rhombohedral H1 I1 Se1 Zr1 in R3m, free-standing 2D crystal, thickness 1 layer; rev-vdW-DF2; calculated smallest direct gap 1.854 eV